First-principles data

With r2SCAN, we obtain for a La substitutional (La_W) in body-centered cubic tungsten (1 out of 32) a unit-cell parameter a of 3.185 angstrom, an avg. dopant–NN distance (8 neighbors) of 2.798 angstrom and a relative change in mean atomic volume of 1.595 %. With r2SCAN, we obtain for Sn₂NiF₆ (tin nickel fluoride) [P3̄, no. 147] a directionally averaged hole effective mass (harmonic mean) of 2.998 m₀ and a maximum site-projected spin moment of 1.752 μ_B. With LDA, we obtain for InAlSi₂S₆ [P312, no. 149] a formation enthalpy of -0.80 eV atom⁻¹. With HSE06, we obtain for the (010) surface of Fr4RbBr5 [Immm] (10.9 Å film) a mean nearest-neighbor separation of 3.637 angstrom, a film thickness (nucleus to nucleus) of 7.426 angstrom and a shortest interatomic distance of 3.505 angstrom. Calculations on a (101̄0) slab of Ba-Pd-Au compound BaPd₂Au [R3̄m, no. 166] (4.0 Å thick film) with r2SCAN yield a work function of 3.22 eV. With HISS, we obtain for a Po atom occupying a Te lattice site (Po_Te) in CuAuTeSe₃ [P2₁/m, no. 11] (1 out of 8) (remark: doubtful) a computed largest energy gap near the Fermi level of 0.533 eV and a computed HOMO-LUMO gap of 0.533 eV. Calculations on a (112̄0) slab of Na₄CdAs₂ (sodium cadmium arsenide) [R3̄m, no. 166] (10.2 Å thick film) with PET-MAD-S 1.6 (machine-learned potential) yield a surface formation energy of 0.39 J/m2. With HSE06, we obtain for SnPbSeTe [P2/m, no. 10] a computed bandgap of 0.00 eV. With PBEsol, we obtain for the ordered PbS₀.₈Te₀.₂ (010) surface [Immm, no. 71] (12.1 Å thick film) an ionization potential of 4.38 eV. With HSEsol, we obtain for TiNb₂Si₂ (titanium niobium silicide) [P4/mbm, no. 127] an average DOS within approximately ±0.4 eV of the Fermi level of 0.234 states/eV per atom. With PBEsol, we obtain for a neutral native Co interstitial (Coᵢ) in InCoTiSe₃ (indium cobalt titanium selenide) [P2₁/m, no. 11] (36-atom cell, μi = μi(pure element)) a ΔEf of 0.56 eV. With HISS, we obtain for a (110) slab of Fe₂Ge (iron germanide) [I4/mmm, no. 139] (10.8 Å thick film) (remark: doubtful: the cells may be in different spin or electronic states, so their differences needn't come from the stated change) an average DOS within approximately ±0.2 eV of the Fermi level of 0.209 states/eV per atom, a spin polarization ratio near the Fermi energy of 10.18 % and a maximum site-projected spin moment of 3.226 μ_B. With r2SCAN+SOC, we obtain for the L21 GaNi₂Zr (110) surface (10.7 Å thick film) an average DOS within approximately ±0.2 eV of the Fermi level of 0.617 states/eV per atom. Calculations on an As atom occupying a Se lattice site (As_Se) (site 3 of 4) in ordered Hf₀.₇₅Ti₀.₂₅Se₂ [P3̄m1, no. 164] (1 out of 24) with HSE06+D3(BJ) yield a computed largest energy gap near the Fermi level of 0.206 eV and a computed HOMO-LUMO gap of 0.000 eV. Calculations on the Pt-Au-Ag compound Pt₁₆Au₂Ag₉ [C2/m, no. 12] (long dopant–dopant distance) with MS1 yield an average DOS within approximately ±0.4 eV of the Fermi level of 0.921 states/eV per atom. Calculations on a (100) slab of Sc-Pt-In compound ScPtIn₂ [I4/mmm, no. 139] (4.5 Å thick film) with r2SCAN yield a surface formation energy of 0.98 J/m2. Calculations on a Si atom occupying a Ga lattice site (Si_Ga) (site 4 of 4) in Sc-Ti-Ga compound Sc₂TiGa₉ [P4/mmm, no. 123] (1 out of 18) with vdW-DF2 (remark: doubtful: it includes the strain energy of another functional's geometry) yield a substitutional energy of 0.62 eV. With r2SCAN, we obtain for BeCdSe2 [Pmn21] an electron band mass of 0.18 m₀. Calculations on the (010) surface of Ti4W [P21/m] (4.6 Å film) with PBEsol yield a computed bandgap of 0.00 eV. With r2SCAN, we obtain for the Sr-Zn-Bi compound SrZnBi₂ [I4/mmm, no. 139] a unit-cell parameter a of 4.562 angstrom and a c of 23.05 angstrom. In experiments on it, a = 4.64, c = 21.96 Å (D023). With HISS+SOC, we obtain for CaLa₂ZrO₆ (calcium lanthanum zirconium oxide) [R3̄, no. 148] a computed minimum direct energy gap of 6.744 eV. Calculations on Na₂GaAlO₄ (sodium gallium aluminum oxide) [I4̄, no. 82] with MACE-MPA-0 (machine-learned potential) yield a formation enthalpy of -2.35 eV atom⁻¹. With HSE06, we obtain for a (100) slab of CdSn₄Se₅ (cadmium tin selenide) [I4/m, no. 87] (9.3 Å thick film) (remark: doubtful: the cells may differ in a second way, such as a distortion that only some of them made, so their differences needn't come from the stated change) a computed minimum direct energy gap of 1.536 eV. Calculations on a Pb atom occupying an Al lattice site (Pb_Al) in ZnCrAlS₄ (zinc chromium aluminum sulfide) [Imma, no. 74] (1 out of 4) with PBEsol yield a net μ_spin per cell of 11 μ_B and a maximum site-projected spin moment of 2.609 μ_B. Calculations on a (100) slab of Pt-Cu-Al compound PtCuAl₄ [C2/m, no. 12] (20.2 Å thick film) with HSEsol yield an average DOS within approximately ±0.2 eV of the Fermi level of 0.313 states/eV per atom. Calculations on Cu10In5B5AsS19 [P1] with r2SCAN yield a unit-cell parameter a of 9.719 angstrom, a b of 9.736 angstrom and a c of 9.759 angstrom. Calculations on a (001) film of Nb2Cu (about 9 Å thick, with Cr for the outermost Nb) with PBEsol yield a work function of 3.95 eV. With r2SCAN, we obtain for the Cd₃S₂Se (010) surface [Cc, no. 9] (7.3 Å thick film) an ionization potential of 6.10 eV. Calculations on TaRb₃S₂Se₂ [Fmm2, no. 42] with r2SCAN yield a ΘD (elastic) of 134.3 K. With PBEsol, we obtain for the (10-11) surface of Mo2Al [P-3m1] (6.6 Å film) a work function of 3.99 eV. With r2SCAN+rVV10, we obtain for a (100) slab of Rh₂Si (rhodium silicide) [Pnma, no. 62] (10.7 Å thick film) a computed bandgap of 0.00 eV. Calculations on the Nb-Ta-Mo compound Nb₁₂TaMo₃ [Amm2, no. 38] with PET-OMAD-S (machine-learned potential) yield a bulk modulus B0 of 167 GPa.